According to DFT-PBEsol, a (1 0 1)-oriented Mg2Sr3 surface [P4/mmm, tetragonal] (12.3 Å slab) has a work function Φ of 2.85 eV.

At the DFT (r2SCAN) level, the (11-20) surface of ScHfN2 [R-3m] (4.8 Å film) shows a work function Φ of 2.89 eV.

According to HSE12, a (0 1 0)-oriented Al4CoTi surface [Amm2, orthorhombic] (3.9 Å slab) has a work function Φ of 4.39 eV.

At the mBEEF level, a (0 0 1)-oriented BPtV surface [Cmcm, orthorhombic] (7.3 Å slab) shows a work function Φ of 4.68 eV.